Simulation summary

According to HSE06, interstitial oxygen (O_i) in bixbyite indium sesquioxide (charge -1, spin 1/2, about C1 symmetry, nucleus: In with 7 O at 2.15 to 2.42 Å, 2.15 Å from the atom with the most spin) (remark: this charge is never the stable one; the isotropic part lacks core polarization) has a ¹¹⁵In HFC tensor principal value closest to zero of -131 MHz, an A(¹¹⁵In) principal value (second largest in magnitude) of -136 MHz and an A(¹¹⁵In) principal value (largest in magnitude) of -147 MHz.